DFT results

Ga$_3$Re$_2$ (#139); optB86b-vdW; atomic volume: 15 A^3/atom
Zn$_2$Ni$_2$Ge (#164), (10$\bar{1}$0) face, spin polarization neglected; r²SCAN; work function Φ: 4.6 eV
Be$_2$SiCN$_4$ (#82); HSE06; calculated band gap: 5.0 eV
UEuS$_2$ (#166); r²SCAN; area-averaged γ of the equilibrium crystal shape (ECS): 0.62 J/m2; Wulff area fraction of the main facet family: 100 %; flatness of the equilibrium crystal shape: 1; elongation of the Wulff shape: 1.04; particle sphericity from the Wulff construction: 0.81; formation energy at a particle size of 5 nm: -1.919 eV/atom